DFT results

r2SCAN meta-GGA run on ZrCoBi [F-43m], +1.5% uniaxial strain along [110], other dimensions held finished: calculated band gap = 1.11 eV
DFT (PBE) run on WGeSi [Cm], -1.2% uniaxial strain along [100] finished: calculated band gap = 0.00 eV
HSE06@PBE run on RbLuSeTe [Pmm2] finished: calculated band gap = 2.35 eV
DFT (PBEsol) run on HfSnSe2Te2, sheet finished: calculated band gap = 0.00 eV